First-principles data

crystal & symmetry & functional & remark & ΔH_mix relative to ZnInGa (C2/m) and ZnInGe (C2/m) [meV per atom] \\
\hline
Ga3In4Zn4Ge & P1 & HSE & doubtful: the reference from which the result counts may be unsound & -1.462 \\
Zn4In4GaGe3 & P1 & r²SCAN & doubtful: the reference from which the result counts may be unsound & 0.537 \\